First-principles data

1. GdNi4B (space group P6/mmm): DFT-r2SCAN magnetic polarization J 1.11 T, spin polarization at the Fermi level 8 % [lab value: saturation moment per atom 1.17 μB]
2. YMnNi4 (space group F-43m): DFT-r2SCAN magnetic polarization J 0.80 T, spin polarization at the Fermi level -73 %